* scheelite-type CaMoO4 (I41/a), +4.5% shear strain between [110] and [001]: WC (remark: doubtful) hole mass (harmonic mean over directions) 2.063 m_e
* Al2TaC2 (Immm): DFT-r2SCAN theoretical band gap 0.00 eV
* NaKCsSb (P3̄m1, no. 164): DFT-PBEsol (remark: doubtful) longitudinal speed of sound in a polycrystal 2.766 km/s, transverse speed of sound in a polycrystal 1.641 km/s, elastic Debye temperature 157.8 K
* Rb₂I₃Br (C2/m, no. 12): DFT-PBEsol density 3.195 g/cm³, mean distance to the nearest neighbour 3.186 Å, lattice constant a 10.08 Å, lattice constant b 5.475 Å, lattice constant c 12.77 Å, β of the conventional cell 111.3 °